Computed values

LAK gives trigonal In3Al3P2Sb4 in P3m1 (remark: doubtful: it includes the strain energy of another functional's geometry) a formation energy from the elements of -0.29 eV/atom.